First-principles data

ωB97M(2) with measured sublimation enthalpies gives the reaction Rh(CH2CHCH2)(CO)2(g) + 3/2 HCOOH(g) → Rh(s) + 3/2 CO2(g) + 3/2 C2H2(g) + 2 CO(g) + 5/2 H2(g) (remark: the same calculation in ωB97M-V missed its lab check) a change in enthalpy on reaction, ΔH, at 298 K of 3.42 eV.
transition-state theory on r²SCAN+rVV10 gives the reaction O-H* + TiBr4 → O-TiBr3* + HBr at a full inhibitor layer of (dimethylamino)trimethylsilane (bound by SiMe3(NMe2) + H* → SiC3H9* + C2H7N; 0.7 per nm²) on methyl-terminated amorphous SiO2 with residual OH (2.8 Si-CH3 and 1.4 OH per nm²), a model of SiOCH (1.45 nm² periodic slab, gas held at 10 Pa) (remark: not checked against measurements; one patch of a glass that a learned potential made; the slab may have a lower form; with estimated vibrations) an Arrhenius Ea of the reaction from the adsorbed state at 400 °C of 0.89 eV, a lg(A/s⁻¹) for the forward reaction of the adsorbed reactant, T = 400 °C of 13.1, a log10 of the first-order rate constant for reaction of the adsorbed species, in s⁻¹, at 400 °C of 6.4, a log10 of the rate constant of the reverse reaction in s⁻¹ at 400 °C of 8.4, an Arrhenius desorption energy E_des of the gaseous product, T = 400 °C of 0.29 eV and a log₁₀ of the Arrhenius prefactor for desorption of the gaseous reaction product, in s⁻¹, at 400 °C of 13.7.